Calculated properties

Ca2Ga2Se2S3 (space group #164) by r²SCAN+rVV10 and r²SCAN -> hole polaron mass 2.3 m_e
Ca2AuGa7 (space group #115) by r²SCAN -> quadrupole coupling size (Au) 192 MHz, highest NQR line (Au) 96.1 MHz